DFT results

| Compound | Space group | Method | K0 [GPa] |
|---|---|---|---|
| Ca4Cd2As2Se3 | P-3m1 | r²SCAN+rVV10 | 55 |
| W2CoGa | P4/nmm | DFT (r2SCAN) | 213 |
| Ag4Nb5MoO15F5 | P1 | r²SCAN+rVV10 | 78 |
| ThSiS4 | I-42d | DFT (r2SCAN) | 54 |
| Ag6Ga7O14 | R-3 | DFT (r2SCAN) | 142 |
| Tb3ScS6 | Ia-3 | DFT (r2SCAN) | 71 |
| KCuCr2O4 | P-3m1 | r²SCAN+U | 146 |
| LiH4F5 | I4/m | r²SCAN+rVV10 | 27 |